DFT results

The (0001) facet of hexagonal Mg$_{3}$La (P6$_{3}$/mmc) (t$_{film}$ = 10.5 Å) was studied in HSE (remark: doubtful), where its density of states within about 0.2 eV of the Fermi level equals 0.664 states/eV per atom.